Calculated properties

compound & space group & case & method & result \\
\hline
rock salt titanium mononitride & Fm-3m & - & PW91 & N(EF) 0.428 states/eV per atom \\
NbN & Fm-3m & at 9 GPa & AM05 & N(EF) 0.422 states/eV per atom; mean magnitude of the group velocity on the Fermi surface 9.138 10⁵ m/s \\